Calculated properties

| crystal | space group | system | method | remark | result |
|---|---|---|---|---|---|
| amorphous InGaZnO4 of low density (5.53 g/cm³) | - | O atom (neighbours Ga at 1.83 Å (which has 4 O), Zn at 1.91 Å (4 O), Zn at 1.97 Å (4 O); 2.53 Å from the defect) at an O vacancy (charge 0; the missing O was bonded to 2 In and 2 Zn; nearest metals In at 1.6 Å, In at 1.9 Å, Zn at 2.4 Å, Zn at 3.1 Å and Ga at 3.6 Å) | HSE06 ΔSCF on r2SCAN geometries | not checked against measurements; a learned potential made the glass | O 1s XPS binding energy shift vs. the mean over O atoms in the defect-free film -0.02 eV |
| reaction Ni(Me-amd)* → Ni* + Me-amd* on Si-terminated NiSi2(111) | - | Me-amd: N,N'-dimethylacetamidinate | harmonic transition-state theory on rev-vdW-DF2 | this method missed its lab check on barriers; a much lower path may exist | log10(k_1/s⁻¹), forward step, T = 200 °C -0.4; log10(k_1/s⁻¹), forward step, T = 300 °C 1.9; log10(k_1/s⁻¹), forward step, T = 400 °C 3.6; log10 of the site-normalized backward rate constant in s⁻¹ at unit coverages, 300 °C 5.9 |
| fluorinated α-Al2O3 (0001) surface with an F coverage of 10.2 nm⁻² | - | reaction Al(NMe2)2* + F* + Ga(NMe2)3(g) → Al(NMe2)3* + GaF(NMe2)2(g) at a top Al atom (originally bonded to 3 F and 3 O), in a rebuilt form of the surface, 1.37 nm² cell | rev-vdW-DF2//r2SCAN+rVV10 | not checked against measurements; a state may be metastable; the starting site has a lower form; the surface has many rebuilt forms, and lower ones may exist | reaction energy of the ligand uptake step 0.61 eV |
| an isolated pair of neutral Ti and Co atoms | - | lowest electronic state found, relative to the separate atoms | scalar-relativistic MP2 | not checked against measurements | E_int at R = 0.6 Å 535.4 eV; E_int at R = 0.7 Å 282.8 eV; E_int at R = 0.8 Å 156.8 eV; E_int at R = 0.9 Å 88.70 eV; E_int at R = 1 Å 48.39 eV |
| ZnTe | F-43m | Fe on Zn's site at the coherent twin boundary on (111), a rotation twin, charge +1 | HSE06 on r2SCAN geometries | not checked against measurements | dopant segregation energy at the site closest to the fault plane, taken from the side of the polar fault with the lower dopant energy, negative values meaning segregation is favored -0.005 eV |
| 3C-SiC | F-43m | Cu on Si's site, neutral, 3 unpaired electrons, 1e20 defects/cm³ | HSE06 (partly with r2SCAN force constants) + T-matrix and Boltzmann transport | the same calculation in r2SCAN missed its lab check; leaves out scattering by the defect's spin or reorientation; may not be converged in the phonon mesh; from a small supercell, whose images affect the defect strongly | reduction in lattice thermal conductivity at 300 K 56 %; increase in thermal resistivity at 300 K 2.3 m K/kW |
| bare TiN(100) versus amorphous HfO2 with 6.7 OH per nm² | - | initial uptake of MoO2Cl2 after the inhibitor 3-hexyne (100 Pa; a layer with a one-molecule gap in each cell wherever it stays), precursor at 10 Pa | transition-state theory on rev-vdW-DF2//r2SCAN+rVV10 (no better than guessing on published processes) | this method missed its lab check on sticking probabilities; first steps on ideal surfaces, not a film's selectivity; one patch of a glass that a learned potential made; this approach missed its lab check on selectivity; uptake on TiN(100) is rough | orders of magnitude in uptake-rate ratio, TiN(100) over HfO2, at 250 °C 0.0; orders of magnitude in uptake-rate ratio, TiN(100) over HfO2, at 400 °C 0.1; orders of magnitude in uptake-rate ratio, TiN(100) over HfO2, at 550 °C 0.4 |
| Ru(CO)2(ads) → Ru(CO)(ads) + CO(ads) on N-covered Ru(0001), initial N coverage 3.9 atoms nm⁻² | - | 1.02 nm² cell | optB88-vdW//rev-vdW-DF2 | the same calculation in rev-vdW-DF2 missed its lab check on clean surfaces' barriers; the barrier may be too high, as the path starts above the reactants' lowest state; the search may have missed a lower arrangement of the layer | E_TS − E_IS, with the adsorbed reactant as initial state 0.65 eV; transition-state energy relative to the separately adsorbed products 0.41 eV; ΔE_a,app (covered − clean), with gas-phase reference states 0.66 eV |